First-principles data

SevenNet-0 (machine-learned potential) run on ordered CoGa0.75Al0.25 [P4/mmm, no. 123] (remark: without LO-TO splitting) finished: top zone-centre optical mode = 312 1/cm
DFT (PBEsol) run on AlGe2V8 [C2/m, no. 12] (remark: without LO-TO splitting) finished: top zone-centre optical mode = 391 1/cm
DFT (PBEsol) run on BaLa2SnO6 [P21/c] (remark: without LO-TO splitting) finished: top zone-centre optical mode = 592 1/cm
DFT (PBEsol) run on GaIrZn [P-62m, no. 189] (remark: without LO-TO splitting) finished: top zone-centre optical mode = 249 1/cm
PET-OMat-S (machine-learned potential) run on FeGa3Mg2 [Cmcm, no. 63] (remark: without LO-TO splitting) finished: top zone-centre optical mode = 298 1/cm
MEAM (force field) run on Co5Ti [Cmmm, no. 65] (remark: doubtful: it relaxed to a cell whose proportions differ from the given one's by over 8%; without LO-TO splitting) finished: top zone-centre optical mode = 292 1/cm
DFT (PBEsol) run on Al2Au2Y [I4/mmm, no. 139] (remark: without LO-TO splitting) finished: top zone-centre optical mode = 318 1/cm
PET-OMAD-S (machine-learned potential) run on Ag3InMg2 [P-3m1, no. 164] (remark: without LO-TO splitting) finished: top zone-centre optical mode = 228 1/cm
DFT (PBEsol) run on AgGaS4Zn2 [I-42m, no. 121] (remark: without LO-TO splitting) finished: top zone-centre optical mode = 358 1/cm
PET-MAD-S 1.6 (machine-learned potential) run on La3Al3Si [Imm2] (remark: without LO-TO splitting) finished: top zone-centre optical mode = 345 1/cm
DFT (PBEsol) run on Al2FeMn [Fm-3m, no. 225] (remark: without LO-TO splitting) finished: top zone-centre optical mode = 353 1/cm
DFT (PBEsol) run on Al3RhRu3Ti [P4mm, no. 99] (remark: without LO-TO splitting) finished: top zone-centre optical mode = 377 1/cm